DFT results

| Compound | System | Functional | Remark | ¹⁷O quadrupole coupling C_Q (eQV_zz/h) [MHz] |
|---|---|---|---|---|
| InGaZnO<sub>4</sub> in the amorphous state | O atom (bonded to 1 In, 2 Ga and 1 Zn; 3.24 Å from the defect) at interstitial H (charge -1; as a hydroxyl; nearest metals Ga at 2.3 Å, Ga at 2.4 Å, Ga at 2.7 Å, Zn at 2.7 Å and Zn at 2.7 Å) | HSE06 on r2SCAN geometries | such values missed their lab check; a learned potential made the glass; the structure isn't a minimum in HSE06; it may ionize in a larger cell; metals trap two of the electrons, and in HSE06 such forms are almost never as stable as charge +1; includes a lasting rearrangement of the glass | 2.08 |